First-principles data

- the reaction ZrI4* + H* → ZrI3* + HI* on Al-terminated D023-ZrAl3(110): optB88-vdW//rev-vdW-DF2 (remark: the same calculation in rev-vdW-DF2 missed its lab check; the saddle is only one stage's, and another may be higher; DFT didn't follow the whole path) activation energy relative to the separately adsorbed reactants 2.23 eV
- the reaction Sc(acac)3* + H* → Sc(acac)2* + Hacac* on Sc/Si-terminated ScSi(010) (axes c < a < b), Hacac: acetylacetone (enol), acac: acetylacetonate: optB88-vdW//rev-vdW-DF2 (remark: the same calculation in rev-vdW-DF2 missed its lab check) activation energy relative to the separately adsorbed reactants 2.78 eV
- surface step MeCp* + O* → cyclo[C(CH₂)CHCHCHCH]* + OH* on Ir(100): RPBE//rev-vdW-DF2 (remark: the barrier may be too low, as DFT didn't follow the whole path) activation energy relative to the separately adsorbed reactants 0.72 eV
- reaction TiCpCl3* + H* → TiCl3* + CpH* on Si/Ti-terminated Ti5Si3(0001): r2SCAN+rVV10//rev-vdW-DF2 (remark: the same calculation in rev-vdW-DF2 missed its lab check; run without spin, with rev-vdW-DF2's change with spin added; the program warned about an electronic state; a much lower path may exist; DFT didn't follow the whole path) activation energy relative to the separately adsorbed reactants 2.83 eV
- the reaction NiCl2* + SiH3* → NiCl* + SiH3Cl* on Ni/Si-terminated NiSi(010) (axes b < a < c): RPBE//rev-vdW-DF2 (remark: a pose with a barely broken bond is lower) activation energy relative to the separately adsorbed reactants 0.48 eV
- surface reaction AlI₂(ads) + NiCl₂(ads) → AlClI₂(ads) + NiCl(ads) on Al-terminated NiAl(100): RPBE//rev-vdW-DF2 (remark: an adsorbate has partly split) activation energy relative to the separately adsorbed reactants 0.55 eV
- reaction Rh(C2H4)2(acac)* + O* → Rh(C2H4)2* + CH3C(O)2CHC(CH3)O* on Rh(111) precovered with 7.6 O per nm², 1.57 nm² cell, acac: acetylacetonate: optB88-vdW//rev-vdW-DF2 (remark: the same calculation in rev-vdW-DF2 missed its lab check on clean surfaces' barriers; the layer has a lower arrangement that the search missed; the barrier may be too high, as the path starts above the reactants' lowest state; the layer rearranges into a higher form than its reference, and a lower one may exist; the search may have missed a lower arrangement of the layer; the barrier may be too low, as DFT didn't follow the whole path; DFT didn't follow the whole path) activation energy relative to the separately adsorbed reactants 2.00 eV
- the reaction TiCpCl3* + H* → TiCpCl2* + HCl* on Si-terminated TiSi(210) (axes b < c < a): RPBE//rev-vdW-DF2 (remark: only an estimate, as no saddle converged) activation energy relative to the separately adsorbed reactants 1.32 eV
- surface reaction HCOOH(ads) + Cl(ads) → HCOO(ads) + HCl(ads) on Ru(0001) bearing 5.9 preadsorbed Cl per nm², surface cell area 1.02 nm²: rev-vdW-DF2 (remark: this method missed its lab check on clean surfaces' barriers; the saddle is mainly another motion than the bond's breaking) activation energy relative to the separately adsorbed reactants 0.88 eV, reverse barrier height, E_b,rev, from products at infinite separation on the surface 0.57 eV, change in transition-state energy from the clean surface, with both energies relative to the gas 0.57 eV
- reaction Mo((CH3)3CN)2(N(CH3)2)2* + H* → Mo((CH3)3CN)2(N(CH3)2)* + HN(CH3)2* on Mo/Si-terminated tetragonal MoSi2(110): rev-vdW-DF2 (remark: this method missed its lab check) activation energy relative to the separately adsorbed reactants 1.09 eV
- reaction AlI₃* + CuCl* → AlClI₃* + Cu* on Al/Cu-terminated η2-CuAl(001) (axes b < c < a): rev-vdW-DF2 (remark: this method missed its lab check; the barrier may be too low, as DFT didn't follow the whole path) activation energy relative to the separately adsorbed reactants 0.33 eV
- surface reaction MoOF₄(ads) + B(ads) → MoOF₃(ads) + BF(ads) on Mo(110) bearing 23.2 preadsorbed B per nm², surface cell area 1.12 nm²: optB88-vdW//rev-vdW-DF2 (remark: the same calculation in rev-vdW-DF2 missed its lab check on clean surfaces' barriers; the barrier may be too high, as the path starts above the reactants' lowest state; the barrier may be too low, as DFT didn't follow the whole path; DFT didn't follow the whole path) activation energy relative to the separately adsorbed reactants 0.82 eV
- Ru(OH)* + H* → Ru* + H₂O* on RuAl(110) (mixed Al/Ru termination): optB88-vdW//rev-vdW-DF2 (remark: the same calculation in rev-vdW-DF2 missed its lab check; the saddle is only one stage's, and another may be higher; DFT didn't follow the whole path) activation energy relative to the separately adsorbed reactants 1.40 eV
- adsorbed MoBr₄ reacting with adsorbed Si to give adsorbed MoBr₃ plus adsorbed SiBr on the Si-terminated (110) surface of Mo₃Si precovered with 17.7 Si per nm², surface cell area 1.35 nm²: RPBE//rev-vdW-DF2 (remark: the surface itself rearranges; the barrier may be too high, as the path starts above the reactants' lowest state; the search may have missed a lower arrangement of the layer; a lower path, on which other bonds change too, may exist; the barrier may be too low, as DFT didn't follow the whole path; DFT didn't follow the whole path) activation energy relative to the separately adsorbed reactants 1.36 eV
- reaction Hf(N(CH3)2)2CpN* + H* → Hf(N(CH3)2)CpN* + HN(CH3)2* on Hf/N-terminated HfN(100): RPBE//rev-vdW-DF2 (remark: a much lower path may exist) activation energy relative to the separately adsorbed reactants 2.01 eV
- reaction between adsorbed Al(N(CH₃)₂)3 and adsorbed NiCl₂ yielding Al(N(CH₃)₂)3Cl and NiCl adsorbates on aluminum-terminated Ni₂Al₃(101̄1): rev-vdW-DF2 (remark: this method missed its lab check) activation energy relative to the separately adsorbed reactants 1.15 eV
- elementary step Al(C₂H₅)₃I(ads) + Cu(ads) → Al(C₂H₅)₂I(ads) + Cu(C₂H₅)(ads) on θ-CuAl₂(101) (Al/Cu termination): rev-vdW-DF2 (remark: this method missed its lab check; a lower path, on which other bonds change too, may exist; only an estimate, as no saddle converged) activation energy relative to the separately adsorbed reactants 0.55 eV
- the reaction Ta(CH3O)5(NH)* + H* → Ta(CH3O)4(NH)* + CH3OH* on N-terminated ε-TaN(10-11): RPBE//rev-vdW-DF2 (remark: a much lower path may exist; further bonds break past the saddle) activation energy relative to the separately adsorbed reactants 2.31 eV
- step TiBr₄* + H* → TiBr₃* + HBr* on Al-terminated Al₃Ti(110) at a pre-existing H coverage of 17.1 per nm², surface cell area 1.4 nm²: optB88-vdW//rev-vdW-DF2 (remark: the same calculation in rev-vdW-DF2 missed its lab check on clean surfaces' barriers; the barrier may be too high, as the path starts above the reactants' lowest state; the layer rearranges into a higher form than its reference, and a lower one may exist; the search may have missed a lower arrangement of the layer) activation energy relative to the separately adsorbed reactants 2.44 eV
- Al(CH₃)₂* + CoCl₂* → Al(CH₃)₂Cl* + CoCl* on Co(0001): r2SCAN+rVV10//rev-vdW-DF2 (remark: the same calculation in rev-vdW-DF2 missed its lab check; the path may rise further; only an estimate, as no saddle converged; a reactant or product has no intact minimum; further bonds break past the saddle) activation energy relative to the separately adsorbed reactants 0.32 eV
- reaction TiCpCl3* + SiI3* → TiCpCl2* + SiClI3* on Si/Ti-terminated C54-TiSi2(131) (axes a < b < c): r2SCAN+rVV10//rev-vdW-DF2 (remark: the same calculation in rev-vdW-DF2 missed its lab check; only an estimate, as no saddle converged; a reactant or product has no intact minimum) activation energy relative to the separately adsorbed reactants 1.87 eV